compound & space group & system & functional & result \\
\hline
HfZr2SiO8 & I-4 & at 15 GPa & PBE & directionally averaged hole effective mass (harmonic mean) 1.993 m₀ \\
HgMgS2 & P63mc & - & LDA & directionally averaged hole effective mass (harmonic mean) 0.302 m₀; G$_{H}$ 15.39 GPa; E$_{Hill}$ 42.62 GPa; single-crystal elastic constant C11 85.36 GPa; single-crystal elastic constant C12 56.08 GPa \\